Simulation summary

Q: What does r2SCAN+rVV10 give for a (001) superlattice of perovskite SrTiO3 and BaTiO3 (1 and 3 cation planes in turn, stress-free, space group Cm, pseudocubic axes a ≤ b) (remark: this method missed its lab check; the cell is polar, so this may be a frozen ferroelectric's response; omits the quantum motion that keeps real SrTiO3 non-polar)?
A: The ω$_{soft}$ (E ∥ a) is 153 cm-1, the soft-mode frequency along the b axis is 153 cm-1, the c-axis soft-mode frequency is 161 cm-1, the soft-mode fraction of the ionic dielectric constant along a is 0.26, the ratio of the soft-mode dielectric strength to the ionic permittivity along b is 0.26 and the soft-mode dielectric strength normalised to the sum over all polar phonons (E ∥ c) is 0.15.

Task: estimate the LDA result for Al/Ta co-substituted rutile TiO$_2$ (1 Al and 1 Ta per 8 f.u., each replacing one Ti) (lowest-energy config. found, fully strained (101) epi film on MoO$_2$, SG P1, ideal rutile a, b, c axes) (remark: the same calculation in r2SCAN+rVV10 missed its lab check; for one orientation of the dopants; r2SCAN+rVV10 missed a lab check of how strain shifts anatase's soft mode; undoped rutile TiO2 comes out much too soft).
Answer: ω$_{soft}$ (E ∥ a) 50 cm-1, soft-mode frequency along the b axis 50 cm-1, c-axis soft-mode frequency 115 cm-1, soft-mode fraction of the ionic dielectric constant along a 0.29, ratio of the soft-mode dielectric strength to the ionic permittivity along b 0.19 and soft-mode dielectric strength normalised to the sum over all polar phonons (E ∥ c) 0.22

Q: What does PBEsol give for TiO$_2$ in the rutile structure with Ga on 2 of the Ti sites and 1 O site left vacant in 8 formula units (most stable arrangement found, (110)-oriented film, 0% in-plane biaxial strain, P1 symmetry, axes of the ideal rutile cell, a ≤ b) (remark: the same calculation in r2SCAN+rVV10 missed its lab check; functionals disagree on whether it's polar; for one orientation of the dopants; the cell is polar, so this may be a frozen ferroelectric's response; r2SCAN+rVV10 missed a lab check of how strain shifts anatase's soft mode; undoped rutile TiO2 comes out much too soft)?
A: The ω$_{soft}$ (E ∥ a) is 62 cm-1, the soft-mode frequency along the b axis is 62 cm-1, the c-axis soft-mode frequency is 135 cm-1, the soft-mode fraction of the ionic dielectric constant along a is 0.16, the ratio of the soft-mode dielectric strength to the ionic permittivity along b is 0.34 and the soft-mode dielectric strength normalised to the sum over all polar phonons (E ∥ c) is 0.21.

Task: estimate the r2SCAN+rVV10 result for anatase TiO2 ((001) film at -3% biaxial strain, space group I41/amd, the ideal anatase cell's axes a ≤ b) (remark: this method missed its lab check; r2SCAN+rVV10 missed a lab check of how strain shifts anatase's soft mode).
Answer: ω$_{soft}$ (E ∥ a) 275 cm-1, soft-mode frequency along the b axis 275 cm-1, c-axis soft-mode frequency 334 cm-1, soft-mode fraction of the ionic dielectric constant along a 0.56, ratio of the soft-mode dielectric strength to the ionic permittivity along b 0.56 and soft-mode dielectric strength normalised to the sum over all polar phonons (E ∥ c) 1

Q: What does PBEsol give for rutile TiO2 ((111) film strained 25% of the way to the lattice of WO2, space group C2/c, the ideal rutile cell's axes a ≤ b) (remark: the same calculation in r2SCAN+rVV10 missed its lab check; r2SCAN+rVV10 missed a lab check of how strain shifts anatase's soft mode; undoped rutile TiO2 comes out much too soft)?
A: The ω$_{soft}$ (E ∥ a) is 96 cm-1, the soft-mode frequency along the b axis is 96 cm-1, the c-axis soft-mode frequency is 72 cm-1, the soft-mode fraction of the ionic dielectric constant along a is 0.21, the ratio of the soft-mode dielectric strength to the ionic permittivity along b is 0.21 and the soft-mode dielectric strength normalised to the sum over all polar phonons (E ∥ c) is 0.45.

Q: What does r2SCAN+rVV10 give for anatase TiO2 with 2 Dy for Ti and 1 O vacancy in 12 formula units (lowest arrangement found, stress-free, space group P1, the ideal anatase cell's axes a ≤ b) (remark: this method missed its lab check; the anatase cell is partly reconstructed)?
A: The ω$_{soft}$ (E ∥ a) is 192 cm-1, the soft-mode frequency along the b axis is 128 cm-1, the c-axis soft-mode frequency is 304 cm-1, the soft-mode fraction of the ionic dielectric constant along a is 0.05, the ratio of the soft-mode dielectric strength to the ionic permittivity along b is 0.10 and the soft-mode dielectric strength normalised to the sum over all polar phonons (E ∥ c) is 0.10.

Task: estimate the LDA result for RP Sr$_2$ZrO$_4$ (cell and ions fully relaxed at 0 GPa, P42/ncm, Ruddlesden-Popper prototype axes ordered a ≤ b) (remark: the same calculation in r2SCAN+rVV10 missed its lab check).
Answer: ω$_{soft}$ (E ∥ a) 142 cm-1, soft-mode frequency along the b axis 142 cm-1, c-axis soft-mode frequency 176 cm-1, soft-mode fraction of the ionic dielectric constant along a 0.24, ratio of the soft-mode dielectric strength to the ionic permittivity along b 0.24 and soft-mode dielectric strength normalised to the sum over all polar phonons (E ∥ c) 0.32

Task: estimate the LDA result for La/Ga co-doped CaTiO$_3$ perovskite (2 La replacing Ca and 2 Ga replacing Ti per 8 f.u.) (single SQS, zero stress, space group Pm, pseudocubic axes a ≤ b ≤ c) (remark: the same calculation in r2SCAN+rVV10 missed its lab check; the perovskite cell's tilts and polarity may come from its cation order; the cell is polar, so this may be a frozen ferroelectric's response).
Answer: ω$_{soft}$ (E ∥ a) 86 cm-1, soft-mode frequency along the b axis 81 cm-1, c-axis soft-mode frequency 136 cm-1, soft-mode fraction of the ionic dielectric constant along a 0.32, ratio of the soft-mode dielectric strength to the ionic permittivity along b 0.12 and soft-mode dielectric strength normalised to the sum over all polar phonons (E ∥ c) 0.21